Ba2GeBr6 [P21/c, No. 14]
functional: r²SCAN+rVV10
VBM-referenced center of mass of the occupied Br 4p partial DOS: -2.21 eV

InK6Sb3 [P1, No. 1]
functional: r²SCAN+rVV10
VBM-referenced center of mass of the occupied Sb 5s partial DOS: -7.89 eV
antimony 5p occupation number per atom: 4.4
VBM-referenced center of mass of the occupied Sb 5p partial DOS: -0.71 eV

KAgTiBr6 [P-31c]
functional: r²SCAN+rVV10
VBM-referenced center of mass of the occupied Br 4p partial DOS: -2.27 eV

GdCsS2 [P63/mmc, No. 194]
functional: r²SCAN+rVV10
VBM-referenced center of mass of the occupied S 3p partial DOS: -1.25 eV

PuCs2Cl6 [P-3m1, No. 164]
functional: r²SCAN+U
VBM-referenced center of mass of the occupied Cl 3p partial DOS: -1.38 eV

CuErBaS3 [Cmcm, No. 63]
functional: r²SCAN
VBM-referenced center of mass of the occupied S 3p partial DOS: -2.90 eV

AuCeFrTe3 [Cmcm, No. 63]
functional: r²SCAN+rVV10
VBM-referenced center of mass of the occupied Te 5s partial DOS: -10.67 eV
tellurium 5p occupation number per atom: 4.5
VBM-referenced center of mass of the occupied Te 5p partial DOS: -2.02 eV

PaIBr3 [C2/m, No. 12]
functional: r²SCAN+rVV10
VBM-referenced center of mass of the occupied Br 4p partial DOS: -3.17 eV

ThNa2K2Se4 [C2/m, No. 12]
functional: r²SCAN+rVV10
VBM-referenced center of mass of the occupied Se 4p partial DOS: -1.06 eV

Tl3KSb2Se6 [C2/m, No. 12]
functional: r²SCAN+rVV10
VBM-referenced center of mass of the occupied Sb 5s partial DOS: -8.66 eV
antimony 5p occupation number per atom: 2.5
selenium 4p occupation number per atom: 4.5
VBM-referenced center of mass of the occupied Se 4p partial DOS: -2.66 eV

MgSnAsP [I212121]
functional: r²SCAN+rVV10
VBM-referenced center of mass of the occupied As 4p partial DOS: -1.97 eV
phosphorus 3p occupation number per atom: 4.2
VBM-referenced center of mass of the occupied P 3p partial DOS: -2.16 eV

DyAsTe [Pnma, No. 62]
functional: r²SCAN
VBM-referenced center of mass of the occupied Te 5s partial DOS: -11.25 eV
tellurium 5p occupation number per atom: 4.4
VBM-referenced center of mass of the occupied Te 5p partial DOS: -2.78 eV

MnBiBa2S5 [Cmc21, No. 36]
functional: r²SCAN+rVV10
VBM-referenced center of mass of the occupied Mn 3d partial DOS: -2.71 eV
sulfur 3p occupation number per atom: 5.0
VBM-referenced center of mass of the occupied S 3p partial DOS: -2.07 eV

NbIBrCl2 [Immm, No. 71]
functional: r²SCAN+rVV10
VBM-referenced center of mass of the occupied Cl 3p partial DOS: -2.92 eV

HgTl2NaCl5 [Cmc21, No. 36]
functional: r²SCAN+rVV10
VBM-referenced center of mass of the occupied Cl 3p partial DOS: -2.08 eV

PbCs4Ge3Cl12 [Im-3m, No. 229]
functional: r²SCAN+rVV10
VBM-referenced center of mass of the occupied Ge 4s partial DOS: -7.12 eV
germanium 4p occupation number per atom: 1.6
chlorine 3p occupation number per atom: 5.5
VBM-referenced center of mass of the occupied Cl 3p partial DOS: -3.82 eV

Eu2SeBr2 [P-3m1, No. 164]
functional: r²SCAN+rVV10
VBM-referenced center of mass of the occupied Br 4p partial DOS: -4.67 eV

Al2MnSeS3 [P1, No. 1]
functional: r²SCAN
VBM-referenced center of mass of the occupied S 3p partial DOS: -2.57 eV

C6H16GeI2P2 [P-1, No. 2]
functional: r²SCAN+rVV10
VBM-referenced center of mass of the occupied H 1s partial DOS: -5.72 eV
iodine 5p occupation number per atom: 5.5
VBM-referenced center of mass of the occupied I 5p partial DOS: -1.09 eV

In2TlCsBr8 [I-4, No. 82]
functional: r²SCAN+rVV10
VBM-referenced center of mass of the occupied In 5s partial DOS: -5.61 eV
indium 5p occupation number per atom: 1.4
bromine 4p occupation number per atom: 5.4
VBM-referenced center of mass of the occupied Br 4p partial DOS: -1.10 eV

AuPbNaS2 [P2/c, No. 13]
functional: r²SCAN+rVV10
VBM-referenced center of mass of the occupied S 3p partial DOS: -2.71 eV

ScY2Rb3Te6 [C2/m, No. 12]
functional: r²SCAN+rVV10
VBM-referenced center of mass of the occupied Te 5s partial DOS: -10.16 eV
tellurium 5p occupation number per atom: 4.9
VBM-referenced center of mass of the occupied Te 5p partial DOS: -1.78 eV

HgAgTl2Cl6 [C2/m, No. 12]
functional: r²SCAN+rVV10
VBM-referenced center of mass of the occupied Hg 5d partial DOS: -6.21 eV
chlorine 3p occupation number per atom: 5.5
VBM-referenced center of mass of the occupied Cl 3p partial DOS: -2.34 eV

Li2AgUCl8 [P-1]
functional: r²SCAN+U
VBM-referenced center of mass of the occupied Cl 3p partial DOS: -2.68 eV